DFT results

crystal  symmetry  system  method  result
EuTlSSe  R3m  cell parameters taken from YbTlSSe  revPBE  magnetic moment per atom 1.56 μ_B/atom
HfZr2TiO8  C2/m  -  SevenNet-l3i5 (machine-learned potential)  mean atomic volume 12.5 Å³ per atom